Calculated properties

- Hf3TaPt8 in Immm, #71: MACE-MPA-0 (machine-learned potential) (remark: doubtful: the cell and its end members may not have kept one structure) mixing energy relative to HfPt2 and TaPt2 in the I4/mmm structure -0.941 meV per atom
- HfTaPt4 in Cmmm: PBEsol (remark: doubtful: the cell and its end members may not have kept one structure) mixing energy relative to HfPt2 and TaPt2 in the I4/mmm structure -15.48 meV per atom